Simulation summary

* Sc₂Mo₂BC₂ in P1: OFR2 (remark: doubtful: it includes the strain energy of another functional's geometry) formation energy referenced to the C2/m phases of Sc₂Mo₂C₃ and Sc₂Mo₂B₃ 20.39 meV/atom